DFT results

revPBE predicts that Pb_{Tl} in Cr2F6KTl (Fm-3m, #225) (1 in 4) has a net spin magnetic moment per cell of 33 Bohr magnetons and a highest spin moment of any atom of 3.579 Bohr magnetons. PBE+D3 predicts that Cu substituting for Cd (site 1 of 2) in MgCd2ZnO4 (P3m1) (1 in 8) (remark: doubtful: the moment doesn't fit the electron count, so bands are partly filled on this k-mesh) has a net spin magnetic moment per cell of 1.111 Bohr magnetons and a highest spin moment of any atom of 0.698 Bohr magnetons. PW91 predicts that Si_{P} in beta-BaO8P2Zr (1 in 6) has a net spin magnetic moment per cell of 1 Bohr magnetons and a highest spin moment of any atom of 0.340 Bohr magnetons. PW91 predicts that neutral Ga_{P} (site 2 of 6) in AlGa4InP6 (P1, #1) (24-atom cell) has a net spin magnetic moment per cell of 0.001 Bohr magnetons and a highest spin moment of any atom of 0.000 Bohr magnetons. r2SCAN+rVV10 gives Fe_{Mn} (site 1 of 2) in hausmannite (manganomanganic oxide) (1 in 12) a net spin magnetic moment per cell of 13 Bohr magnetons and a highest spin moment of any atom of 4.290 Bohr magnetons. revPBE gives Sn_{P} in MoO5P (P4/n, #85) (1 in 4) a net spin magnetic moment per cell of 3 Bohr magnetons and a highest spin moment of any atom of 0.583 Bohr magnetons. DFT (PBE) predicts that Bi_{Se} (next to 3 Cd and 1 Zn) in CdSe3Zn2 (P3m1, #156) (1 in 12) (remark: doubtful: the moment doesn't fit the electron count, so bands are partly filled on this k-mesh) has a net spin magnetic moment per cell of 0.632 Bohr magnetons and a highest spin moment of any atom of 0.374 Bohr magnetons. DFT (PBEsol) predicts that Ta_{Hf} in hafnium(IV) oxide (P42/nmc, #137) (under -2% of biaxial strain in the (001) plane, 1 in 8) has a net spin magnetic moment per cell of 1 Bohr magnetons. DFT (PBE) predicts that a neutral P vacancy (5-fold site) in AgP2 (P21/c) (24-atom cell) (remark: doubtful: the moment doesn't fit the electron count, so bands are partly filled on this k-mesh) has a net spin magnetic moment per cell of 0.587 Bohr magnetons and a highest spin moment of any atom of 0.069 Bohr magnetons. DFT (r2SCAN) gives a neutral V vacancy (5-fold site) in V2O5 (Pnma) (28-atom cell) a net spin magnetic moment per cell of 1 Bohr magnetons and a highest spin moment of any atom of 0.780 Bohr magnetons. DFT (PBE) predicts that neutral V_{Sc} in Al2InN4Sc (P2/m, #10) (32-atom cell) (remark: doubtful) has a net spin magnetic moment per cell of 1.016 Bohr magnetons. DFT (PBE) gives Cd_{Al} in aluminium nitride (F-43m, #216) (1 in 27) a net spin magnetic moment per cell of 1 Bohr magnetons and a highest spin moment of any atom of 0.123 Bohr magnetons. rSCAN predicts that Se_{Cl} in BrClK2 (R-3m, #166) (25% Se) has a net spin magnetic moment per cell of 1 Bohr magnetons and a highest spin moment of any atom of 0.362 Bohr magnetons. RPBE predicts that Al_{Ge} (site 1 of 2) in Ge3N8Si3 (C2, #5) (1 in 6) has a net spin magnetic moment per cell of 1 Bohr magnetons and a highest spin moment of any atom of 0.130 Bohr magnetons. rev-vdW-DF2 predicts that neutral V_{Br} in chromium oxide bromide (Pmmn, #59) (24-atom cell) has a net spin magnetic moment per cell of 25 Bohr magnetons and a highest spin moment of any atom of 3.144 Bohr magnetons. r2SCAN+D3(BJ) predicts that a neutral vanadium-on-hafnium antisite (site 2 of 2) in Hf2O8TiV (P1, #1) (36-atom cell) has a net spin magnetic moment per cell of 4 Bohr magnetons and a highest spin moment of any atom of 0.801 Bohr magnetons.